Simulation summary

When ReBe2 (10-10) (P63/mmc, no. 194) (film thickness 7.5 Å) is calculated with PBEsol+SOC (remark: doubtful: it includes the strain energy of another functional's geometry), the surface energy per unit area is 3.94 J m-2.

We ran r²SCAN on MnCoS3 (100) (P21/m, no. 11) (film thickness 11.3 Å) (remark: doubtful) and found that its surface energy per unit area is 0.63 J m-2.

We ran r²SCAN on the (10-11) surface of Pd3Sn4 (R-3m) (3.7 Å film) and found that its surface energy per unit area is 0.76 J m-2.

We ran HSE06 on the (001) surface of UB2C (Pmma) (4.1 Å film) (remark: doubtful: it includes the strain energy of another functional's geometry) and found that its surface energy per unit area is 3.20 J m-2.